Sr2CaMg3 [P4/mmm]
functional: SevenNet-0 (machine-learned potential)
volume: 35.0 Å³/atom

Ag3IrAu2 [P4/mmm]
functional: BEEF-vdW
volume: 17.7 Å³/atom

Cu2SnSiO6 [Pmm2]
functional: N12
remark: not the ground state
volume: 12.6 Å³/atom

HfNiBi [F-43m], -1.5% isotropic strain within the (110) plane
functional: SevenNet-0 (machine-learned potential)
volume: 20.2 Å³/atom